Calculated properties

compound	system	functional	remark	lg(r_net / s⁻¹) per site, competing pathways excluded, T = 150 °C	lg(r_net / s⁻¹) per site, competing pathways excluded, T = 250 °C	lg(r_net / s⁻¹) per site, competing pathways excluded, T = 350 °C	lg(r_net / s⁻¹) per site, competing pathways excluded, T = 450 °C
amorphous HfO₂ slab terminated by 6.7 F per nm²	reaction MoCl5 → MoCl4* + Cl*, 1.19 nm² slab cell, gas phase at 10 Pa	transition-state theory on HSE06-D3(BJ)//r2SCAN+rVV10	r2SCAN+rVV10 missed its lab check on sticking probabilities; a lower path may exist; one patch of a glass that a learned potential made; the product can fall back, so it assumes a further step that takes 1 s; the slab has a lower form	4.2	4.1	4.1	3.1